At the TPSS level, trigonal BiAs5Se6Te3 [P3m1] shows a calculated Eg of 0.39 eV.
According to HSEsol, tetragonal BaIn4GeSi2 [P4/mmm] has a calculated Eg of 0.00 eV.
According to hybrid DFT (HSE06), monoclinic CrPt3Se8 [C2/m] has a calculated Eg of 0.00 eV.
According to r2SCAN+D3(BJ)-ATM, triclinic C8H12O4 [P-1] has a calculated Eg of 3.69 eV.
At the BEEF-vdW level, TiV2SnS8 [P2/m] (remark: doubtful: it relaxed to a cell whose proportions differ from the given one's by over 8%) shows a calculated Eg of 0.00 eV.
According to M06-HF, monoclinic RbInI4O12 [C2] ((001)-plane biaxial strain: +1%) has a calculated Eg of 11.07 eV.
According to HSE03, UCo5Si3 [P4/mmm] has a calculated Eg of 0.00 eV.
According to hybrid DFT (HSE06), tetragonal NbRu5Si4 [P4/mmm] has a calculated Eg of 0.00 eV.
At the hybrid DFT (HSE06) level, rhombohedral InGa6Sb7 [R3m] shows a calculated Eg of 0.44 eV.
In the lab, AsSe (amorphous) at ambient pressure shows an optical gap of 1.55 eV (298 K, glass; edge at 15% transmission, 0.178 cm thick (absorption about 8 cm-1), optical transmission). According to HSE06+D3(BJ), orthorhombic arsenic monoselenide [Cmc21] (at a pressure of 4.5 GPa) has a calculated Eg of 0.00 eV.
According to DFT (LDA), monoclinic TiMo3Se5Te3 [Cm] ((100)-plane biaxial strain: +1.5%) has a calculated Eg of 0.00 eV.
According to hybrid DFT (HSE06), CuSnBi [I4mm] has a calculated Eg of 0.00 eV.
According to hybrid DFT (HSE06), monoclinic ordered BeCdSe1.5Te0.5 [C2] has a calculated Eg of 2.45 eV.
According to DFT (LDA), rhombohedral FeMn3Ni3 [R3m] (uniaxially strained by +0.8% along [0001]) has a calculated Eg of 0.00 eV.
At the DD-RSH-CAM level, trigonal Ca6SO2I6 [P-31m] shows a calculated Eg of 4.24 eV.
At the WC level, tetragonal Au4CuZnGa2 [P4/mmm] (lattice parameters set to Rh4CuZnGa2 values) shows a calculated Eg of 0.00 eV.
According to DFT (r2SCAN), rhombohedral SnWS3Se [R3m] (remark: doubtful: the gap is so narrow that the bands may be crossed or inverted) has a calculated Eg of 0.02 eV.
According to DFT (LDA), orthorhombic IrMoO5 [Amm2] (at a pressure of 6 GPa) has a calculated Eg of 0.00 eV.
According to DFT-PBEsol, orthorhombic ytterbium diiodide [Pnnm] (shear strain of +1.8% between the [001] and [100] directions) (remark: doubtful: two programs disagree under PBEsol; 4f levels left out) has a calculated Eg of 3.40 eV.
At the rVV10 level, monoclinic C14H18Ag2Cl4N2 [C2/m] shows a calculated Eg of 0.35 eV.
At the r2SCAN+rVV10 level, tetragonal MnNi6Cu [P4/mmm] shows a calculated Eg of 0.00 eV.
According to DFT-PBEsol, monoclinic Ti3CoBi [P21/m] has a calculated Eg of 0.00 eV.
At the DFT (r2SCAN) level, trigonal Pt3Pd4Ge4 [P3m1] (lattice parameters set to Pt3Ni4Ge4 values) shows a calculated Eg of 0.00 eV.
Experimentally, AsS (realgar, P21/c) at ambient pressure has a band gap of 2.5 eV. According to DSH, AsS [C2/c] (at 3 GPa) has a calculated Eg of 2.10 eV.